{"compound": "Cr monomer on Au(100)", "method": "r2SCAN+rVV10", "shortest distance to an Au atom at the most stable adsorption site [angstrom]": 2.66, "adatom z coordinate at its ground-state site, with the clean surface's topmost atom at z = 0 [angstrom]": 1.60, "Bader charge in the ground-state adsorption site [e]": 0.82, "absolute value of the Hirshfeld-projected spin moment on the adatom, most stable site [μ_B]": 4.33}